PBE0-D3(BJ) gives the gas-phase reaction GaEt → GaH + C2H4 (remark: the same calculation in ωB97M-V missed its lab check; the saddle lies below the separated products) an activation enthalpy at 298 K (one step) of 90.5 kJ/mol and an activation entropy at 298 K and 1 bar (one step) of -14 J/(mol K).

ωB97M(2)//PBE0-D3(BJ) gives the gas-phase reaction Hf(NMe2)4 + H2S → Hf(NMe2)3(SH) + HNMe2 (remark: not checked against measurements; the reactants first form a complex; the barrier from the reactants' complex may be much higher) an activation enthalpy at 298 K (one step, from separated reactants) of -1.7 kJ/mol.